Calculated properties

When MgPb<sub>2</sub>SSe<sub>2</sub> (space group P3m1, #156) is calculated with B3LYP (remark: doubtful: this method may have relaxed the cell to another structure than the given one), the volume is 27 Å3/atom.

We ran r2SCAN on Ba2ZrPtO6 (space group Fm-3m) (remark: doubtful) and found that its hole effective mass (harmonic mean over directions) is 1.948 mₑ.

When the Ta-W-Cu compound Ta<sub>2</sub>W<sub>2</sub>Cu (space group I4/mmm, #139) is calculated with PET-OMat-S (machine-learned potential) (remark: without LO-TO splitting), the highest Γ-point phonon frequency is 190 cm^-1.

When copper indium gallium sulfide (Cu<sub>2</sub>InGaS<sub>4</sub>) (space group I-4, #82) (+1.8% [001]/[110] shear strain) is calculated with PET-OMat-S (machine-learned potential) (remark: without LO-TO splitting), the highest Γ-point phonon frequency is 323 cm^-1.

We ran r2SCAN on the Ca-La-Ir compound CaLa<sub>2</sub>Ir (space group R3m, #160) and found that its cell parameter a is 4.201 Å, its unit-cell edge length c is 29.77 Å, its crystallographic density D<sub>x</sub> is 5.585 g/cm3, its mean nearest-neighbour (NN) spacing is 3.187 Å, its shortest bond length from Ir to its first coordination sphere is 2.860 Å and its distance from iridium to the furthest atom in its first coordination sphere is 2.865 Å.

We ran PET-MAD-S 1.6+D3(BJ) (machine-learned potential) on Hf<sub>2</sub>PtS<sub>5</sub>Se (space group P3m1, #156) (uniaxial [1-100] strain of -1%) and found that its energy difference ΔE with respect to the unstrained lattice is 0.907 meV/atom and its tension-positive uniaxial stress is -1.370 GPa.

We ran OFR2 on SrSbAsO<sub>6</sub> (space group P312, #149) and found that its effective mass of electrons is 0.41 mₑ.

We ran r2SCAN+D3(BJ)-ATM on LaAgF4 (space group P4/mmm) and found that its volume is 16 Å3/atom.

When MgCd2O3 (space group Immm) (on the lattice of MgZn2O3) is calculated with WC, the computed E<sub>g</sub> (direct) is 1.821 eV.

When the Nb-Mo-Rh compound Nb<sub>6</sub>MoRh (space group Cmmm, #65) is calculated with PBEsol, the formation energy from the elements is -0.2 eV atom⁻¹.

We ran PET-MAD-S 1.6 (machine-learned potential) on CaHP (space group Pnma) and found that its formation energy from the elements is -0.8 eV atom⁻¹.

When 4H hexagonal metallic silver (uniaxial [11-20] strain of +1.2%) is calculated with HSE06, the lowest zone-center optical phonon frequency (negative if imaginary) is 43.16 cm^-1.